| formula | symmetry | system | method | calculated bandgap energy [eV] | measured |
|---|---|---|---|---|---|
| zinc-blende CdO(110) | - | 3.5 Å slab | DFT (LDA) | 0.94 | bulk CdO (Fm-3m): optical gap 2.5 eV |
| ScAl3N4 | P3m1 | (11-20) surface, 6.4 Å film | DFT-r2SCAN | 3.04 | - |